First-principles data

Compound & Symmetry & Theory & Shear modulus [GPa] & Young's modulus [GPa] & Poisson ratio & Density [g/cm³] & Hydrostatic bulk modulus [GPa] & Universal anisotropy index \\
\hline
Cs2Te5 & Cmcm & r2SCAN+rVV10 & 8.1 & 20.9 & 0.30 & 5.14 & 16.9 & 2.9 \\